DFT results

[vdW-DF2] NbMo3 (P4/mmm): density of states within about 0.2 eV of the Fermi level = 0.589 states/eV per atom, mean Fermi velocity = 6.516 10⁵ m/s
[r²SCAN] ScLiS2 (P3m1): calculated band gap = 2.3 eV
[GGA-PBEsol] 2H-SiC (No. 186): elastic Debye temperature = 1140 K [measured: SiC (3C, F-43m): Debye temperature 1200 K]
[SevenNet-0 (machine-learned potential)] rocksalt HfN (No. 225), +2% equibiaxial strain in (001) (remark: without LO-TO splitting): highest zone-center phonon frequency = 368 cm⁻¹